Calculated properties

HSE06 predicts that a S atom occupying a Se lattice site (next to 6 Ge) in Sn2Ge5Se2Te5 (Cm, monoclinic) (substitution level 1/6) (remark: doubtful: it includes the strain energy of another functional's geometry) has a substitutional energy of 0.13 eV. PBEsol predicts that cubic Laves phase Co2Hf has a D(E) averaged from about 0.4 eV below to about 0.4 eV above EF of 1.285 states/eV per atom and a maximum local spin moment of 0.039 μB. HSE06 gives a neutral N vacancy (next to 1 Ga and 5 Sc) in GaSc3N4 (Cmmm, orthorhombic) (32 atoms/cell) a calculated widest gap in the density of states around EF of 0.845 eV and a calculated electronic gap between occupied and empty levels of 0.000 eV. r2SCAN gives BiMoO4 (Pnc2, orthorhombic) (remark: doubtful: differences from other cells or methods may come from unequal k-meshes, smearings or other settings) a maximum local spin moment of 0.549 μB.